Calculations on ordered AlAs0.8Sb0.2 [No. 82] with DFT-PBEsol yield a directionally averaged long-wavelength refractive index of 3.187.

With DFT (LDA), we obtain for GaCsSbH [No. 156] (remark: doubtful) a directionally averaged long-wavelength refractive index of 3.321.

Calculations on KNaLi2Be4Sb4 [C2/m] with DFT (r2SCAN) yield a directionally averaged long-wavelength refractive index of 3.033.

Calculations on ilmenite-type zinc metagermanate [No. 148] (+3% biaxial strain in the (11-20) plane) with DFT (r2SCAN) yield a directionally averaged long-wavelength refractive index of 2.011.

Calculations on aluminum arsenate [No. 63] with DFT-PBEsol yield a directionally averaged long-wavelength refractive index of 1.869. In experiments on AlAsO4 (trigonal, P3121), the refractive index is 1.596 (at 589.6 nm).

With DFT-PBEsol, we obtain for Sr3BAsO3 [No. 194] a directionally averaged long-wavelength refractive index of 2.258 and a ne − no of -0.095.

Calculations on cadmium cyanamide [No. 122] (on the lattice of ZnCN2) with GAM yield a directionally averaged long-wavelength refractive index of 1.998 and a ne − no of 0.358.

With DFT-PBEsol, we obtain for LiGeNO [No. 160] a directionally averaged long-wavelength refractive index of 2.032 and a ne − no of -0.269.

With DFT-PBEsol, we obtain for hexagonal mercuric oxide a directionally averaged long-wavelength refractive index of 2.445. Experimentally, HgO (montroydite, orthorhombic, Pnma) has a refractive index of 2.5 (at 589 nm, single value).

With DFT-PBEsol, we obtain for Y2SSe2 [No. 71] a directionally averaged long-wavelength refractive index of 2.719.

Calculations on ordered CaGaAlSe1.5S2.5 [No. 1] with DFT-PBEsol yield a directionally averaged long-wavelength refractive index of 2.395.

Calculations on GaZn2LiO4 [No. 121] with DFT-PBEsol yield a directionally averaged long-wavelength refractive index of 2.000.

With DFT-PBEsol, we obtain for BeO [F-43m] (-3% biaxial strain in the (001) plane) a directionally averaged long-wavelength refractive index of 1.769 and a ne − no of 0.012. As measured, unstrained BeO (P63mc) has a size of the birefringence of 0.014 (single crystal). As measured, unstrained BeO (hexagonal, P63mc) has a refractive index of 1.719 (293 K).

Calculations on BeGeN2 [I-42d] with DFT-PBEsol yield a directionally averaged long-wavelength refractive index of 2.298 and a ne − no of 0.017.

Calculations on ScCsO2 [No. 166] with DFT-PBEsol yield a directionally averaged long-wavelength refractive index of 2.150 and a ne − no of -0.095.

With DFT (r2SCAN), we obtain for ordered In0.25Ga0.25Al0.5P [No. 111] a directionally averaged long-wavelength refractive index of 2.893.

With DFT-PBEsol, we obtain for SrCaPCl [P3m1] a directionally averaged long-wavelength refractive index of 2.183.

Calculations on HfSn2SiO8 [No. 12] with DFT-PBEsol yield a directionally averaged long-wavelength refractive index of 2.097.

Calculations on silica [No. 182] with DFT (LDA) yield a directionally averaged long-wavelength refractive index of 1.473 and a ne − no of 0.005. Measurements on SiO2 (amorphous) find a refractive index of 1.46 (infrared). Measurements on SiO2 (quartz, P3121) find a size of the birefringence of 0.009 (amethyst quartz).

Calculations on AuScO2 [No. 166] with DFT-PBEsol yield a directionally averaged long-wavelength refractive index of 2.760.

With DFT-PBEsol, we obtain for ordered Ga0.5Al0.5N [No. 123] (+1.5% uniaxial strain along [100]) a directionally averaged long-wavelength refractive index of 2.564.

With DFT-PBEsol, we obtain for ordered Hf0.5Zr0.5GeO4 [No. 82] a directionally averaged long-wavelength refractive index of 2.205 and a ne − no of -0.065.

With r2SCAN+D4, we obtain for GaCd2CsSe4 [No. 121] (remark: doubtful) a directionally averaged long-wavelength refractive index of 2.637.

Calculations on ScPb2NbO6 [Amm2] with DFT-PBEsol yield a directionally averaged long-wavelength refractive index of 2.511.

Calculations on CaPdO3 [R-3] with DFT-PBEsol yield a directionally averaged long-wavelength refractive index of 2.603.

With DFT-PBEsol, we obtain for Al5GaN5P [No. 146] a directionally averaged long-wavelength refractive index of 2.409 and a ne − no of 0.093.

Calculations on AlKS2 [No. 166] with DFT-PBEsol yield a directionally averaged long-wavelength refractive index of 2.264 and a ne − no of -0.205.

With DFT-PBEsol, we obtain for HgLi4P2 [No. 166] a directionally averaged long-wavelength refractive index of 2.667.

Calculations on Zn2PBr [No. 115] with DFT-PBEsol yield a directionally averaged long-wavelength refractive index of 2.619.

With DFT-PBEsol, we obtain for Pt3Ti3Ge2Si [No. 156] a directionally averaged long-wavelength refractive index of 4.331.

With DFT-PBEsol, we obtain for Li4NBr [No. 166] a directionally averaged long-wavelength refractive index of 2.109.

With DFT-PBEsol, we obtain for VY2PO8 [No. 119] a directionally averaged long-wavelength refractive index of 1.959 and a ne − no of 0.179.